{"compound": "TiTaCo2Ir2Zn2", "space_group": "P-4m2", "method": "r2SCAN meta-GGA", "quadrupole coupling size (Ta) [MHz]": 29.5, "highest NQR line (Ta) [MHz]": 6.11}
{"compound": "ScOCl", "space_group": "Pmmn", "system": "electrons", "method": "HSE06+SOC", "Seebeck coefficient at 300 K (doping 1e+18 per cm³) [μV/K]": -691, "Seebeck coefficient at 300 K (doping 1e+19 per cm³) [μV/K]": -493, "Seebeck coefficient at 300 K (doping 1e+20 per cm³) [μV/K]": -298, "Seebeck coefficient at 300 K (doping 1e+21 per cm³) [μV/K]": -131}
{"compound": "CrIr4Ga3 intermetallic", "space_group": "P4/mmm", "system": "193Ir Mössbauer spectrum", "method": "r2SCAN meta-GGA", "quadrupole splitting (Ir) [mm/s]": -0.51, "field gradient Vzz (Ir) [×10²¹ V/m²]": -3.32}
{"compound": "Pd3AuSb6Te2", "space_group": "R-3", "method": "r2SCAN meta-GGA", "quadrupole coupling size (Au) [MHz]": 31.5, "highest NQR line (Au) [MHz]": 15.7}
{"compound": "CsHgInI4 (cesium mercury indium iodide)", "space_group": "P21/m", "method": "r²SCAN+rVV10", "field gradient Vzz (Hg) [×10²¹ V/m²]": 3.26, "field gradient's asymmetry (Hg)": 0.32}
{"compound": "Sr3WN4 (strontium tungsten nitride)", "space_group": "Pmn21", "system": "W vacancy defect", "method": "r²SCAN with HSE06 band edges", "transition level above valence band (+3/+2) [eV]": 0.71}
{"compound": "Ca3Ir2As3 (calcium iridium arsenide)", "space_group": "Cmcm", "system": "193Ir Mössbauer spectrum", "method": "r2SCAN meta-GGA", "quadrupole splitting (Ir) [mm/s]": 2.92, "field gradient Vzz (Ir) [×10²¹ V/m²]": 18.9, "field gradient's asymmetry (Ir)": 0.10}
{"compound": "CaAu2Zn2Ga2 intermetallic", "space_group": "R-3m", "method": "r2SCAN meta-GGA", "field gradient Vzz (Au) [×10²¹ V/m²]": 10.7, "field gradient's asymmetry (Au)": 0.00, "quadrupole coupling size (Au) [MHz]": 142, "highest NQR line (Au) [MHz]": 70.9}
{"compound": "half-Heusler ScPtSb", "space_group": "F-43m", "system": "Sb-site O", "method": "HSE06 hybrid DFT", "transition level above valence band (-1/-2) [eV]": 0.47, "transition level below conduction band (-1/-2) [eV]": 0.47, "transition level above valence band (-2/-3) [eV]": 0.69, "transition level below conduction band (-2/-3) [eV]": 0.25}
{"compound": "Sc4Co2RhGa intermetallic", "space_group": "R-3m", "method": "r²SCAN+SOC", "orbital moments (spins along c, Rh) [μB]": 0.020, "orbital moments (spins along a, Rh) [μB]": 0.022}
{"compound": "AgMnS2", "space_group": "C2/m", "method": "r²SCAN+SOC", "magnetic anisotropy constant [MJ/m³]": 0.30}
{"compound": "GaAl3N4 (gallium aluminum nitride)", "space_group": "P-43m", "method": "r2SCAN meta-GGA", "powder d [pm/V]": 1.04, "largest d with pump and harmonic polarised alike [pm/V]": 1.42, "Miller ratio [pm/V]": 0.023}